crystal  symmetry  case  method  calculated E<sub>g</sub> [eV]
cubic bismuth monotelluride (BiTe)  Fm-3m  using the InTe cell parameters  HSE  0.00